compound & space group & functional & formation energy [eV/atom] \\
\hline
La$_3$Cu & No. 123 & r2SCAN & -0.05 \\